First-principles data

At the PBEsol level, GeSiO4 (C2) shows a lattice constant a of 4.985 Å, a lattice constant b of 8.915 Å, a lattice constant c of 8.448 Å, a density of 2.914 g/cm³ and a β of the conventional cell of 91.31 °.
At the PBEsol level, trigonal Zn3Mg3Se5Te (P3m1) shows a formation energy of -0.9 eV/atom.
At the PBEsol level, tetragonal Ru4MoTi5 (P4/mmm) shows a volume of 14 Å³/atom.
At the optB88-vdW level, Ta5W3 (R32) shows a density of states within about 0.2 eV of the Fermi level of 1.079 states/eV per atom.